DFT results

Q: What does DFT (r2SCAN) give for Ca<sub>3</sub>CuIrO<sub>6</sub>(110) surface (C2/c, No. 15) (CaO termination above O, from the bulk band edges)?
A: The ionization potential is 3.74 eV.

Task: estimate the r²SCAN+rVV10 result for YAsTe(102) surface (Pnma, No. 62) (half a layer of As termination above Te, from the bulk band edges).
Answer: ionization potential 5.44 eV

Task: estimate the DFT (r2SCAN) result for the (110) surface of Hf2NiRuSb2 (I-42d) (ending in Hf2NiRuSb2 over Hf2NiRuSb2, from the bulk band edges).
Answer: ionization potential 4.15 eV

Q: What does hybrid DFT (HSE06) give for Ca<sub>2</sub>NiN<sub>2</sub>(110) surface (I4/mmm, No. 139) (Ca<sub>2</sub>NiN<sub>2</sub> termination above Ca<sub>2</sub>NiN<sub>2</sub>, from the bulk band edges)?
A: The ionization potential is 4.53 eV.

Task: estimate the hybrid DFT (HSE06) result for Ag<sub>2</sub>CdSnS<sub>4</sub>(001) surface (I-42m, No. 121) (half a layer of Ag termination above 2 S, from the bulk band edges).
Answer: ionization potential 5.78 eV

Q: What does DFT (r2SCAN) give for enargite Cu<sub>3</sub>AsS<sub>4</sub>(110) surface (CuS termination above CuS and CuS, from the bulk band edges)?
A: The ionization potential is 4.89 eV.

Task: estimate the r²SCAN+U result for CrNbF<sub>6</sub>(110) surface (I4/mmm, No. 139) (half a layer of F termination above CrNbF<sub>4</sub>, from the bulk band edges).
Answer: ionization potential 4.62 eV

Q: What does hybrid DFT (HSE06) give for YAgTeS(0001) surface (R-3m, No. 166) (Ag termination above Te, from the bulk band edges)?
A: The ionization potential is 5.00 eV.

Q: What does hybrid DFT (HSE06) give for the (111) surface of alpha-NaNH2 (Fddd) (ending in H over H and N, from the bulk band edges)?
A: The ionization potential is 5.03 eV.

Q: What does hybrid DFT (HSE06) give for the (001) surface of BiNiO(AsO4) (P-1) (ending in half a plane of BiO over half a plane of BiO and O, from the bulk band edges)?
A: The ionization potential is 6.09 eV.

Q: What does DFT (r2SCAN) give for the (010) surface of MgZn3O4 (Cm) (ending in MgZn3O4 over MgZn3O4, from the bulk band edges)?
A: The ionization potential is 5.97 eV.

Q: What does hybrid DFT (HSE06) give for the (10-1) surface of Sr2ZnBiP (P21/m) (ending in Bi over Sr, from the bulk band edges)?
A: The ionization potential is 3.51 eV.

Q: What does hybrid DFT (HSE06) give for MnTiSb<sub>2</sub>O<sub>8</sub>(100) surface (Cmmm, No. 65) (2 O termination above MnTiSb<sub>2</sub>O<sub>4</sub>, from the bulk band edges)?
A: The ionization potential is 6.96 eV.

Task: estimate the hybrid DFT (HSE06) result for the (111) surface of Ru2CrGe (Fm-3m) (ending in half a plane of Ge over Ru, from the bulk band edges).
Answer: ionization potential 4.12 eV

Q: What does DFT (r2SCAN) give for the (001) surface of Li7Nb8O24 (P1) (ending in LiO over O, from the bulk band edges)?
A: The ionization potential is 6.66 eV.

Task: estimate the DFT (r2SCAN) result for Ca<sub>2</sub>TeO<sub>5</sub>(11-2) surface (C2/c, No. 15) (O termination above 2 O, from the bulk band edges).
Answer: ionization potential 6.93 eV

Task: estimate the hybrid DFT (HSE06) result for the (001) surface of PbF4 (I4/mmm) (ending in F over PbF2, from the bulk band edges).
Answer: ionization potential 12.27 eV

Q: What does DFT (r2SCAN) give for Hf<sub>2</sub>Pd<sub>2</sub>InSb(101) surface (I-42d, No. 122) (Pd termination above HfSb, from the bulk band edges)?
A: The ionization potential is 4.17 eV.

Q: What does r²SCAN+rVV10 give for C<sub>18</sub>H<sub>36</sub>La<sub>2</sub>O<sub>18</sub>S<sub>6</sub>(1-11) surface (P-1, No. 2) (HO (out of CH<sub>3</sub>O<sub>2</sub>S) termination above 2 H, C, CH, O, HOS, CO, CH<sub>2</sub>OS (out of CH<sub>3</sub>O<sub>2</sub>S) and H, from the bulk band edges)?
A: The ionization potential is 5.82 eV.

Task: estimate the r²SCAN+rVV10 result for CsSbSe<sub>2</sub>(100) surface (P2<sub>1</sub>/c, No. 14) (CsSe termination above Se, from the bulk band edges).
Answer: ionization potential 4.20 eV

Q: What does DFT (r2SCAN) give for the (100) surface of SrB4O7 (Pmn21) (ending in SrO over B, from the bulk band edges)?
A: The ionization potential is 5.03 eV.

Q: What does r²SCAN+rVV10 give for the (001) surface of PtP2S6 (C2) (ending in 3 S over P, from the bulk band edges)?
A: The ionization potential is 6.37 eV.

Q: What does r²SCAN+U give for MgMnGe<sub>2</sub>O<sub>6</sub>(110) surface (C2/c, No. 15) (O termination above Mn, from the bulk band edges)?
A: The ionization potential is 5.92 eV.

Task: estimate the hybrid DFT (HSE06) result for the (110) surface of ZnBe3O4 (I-42m) (ending in O over 2 Be, from the bulk band edges).
Answer: ionization potential 8.30 eV